Simulation summary

[r²SCAN+rVV10] monoclinic Sc4Te4Se in C2/m, monoclinic: bulk modulus = 54 GPa